Computed values

1. BiXeBr3 (#214): DFT (r2SCAN) volume 42.4 Å³/atom
2. MnB2O4 (#122): r2SCAN+U formation energy -2.30 eV/atom